First-principles data

PBEsol run on BaInAlO4 in I4mm, no. 107 finished: D_calc = 6.291 g/cm3, average nearest-neighbor distance = 1.981 Å, a-axis lattice constant = 3.691 Å, cell length c = 13.30 Å, mean distance between the indium site and the 9 closest atoms = 2.501 Å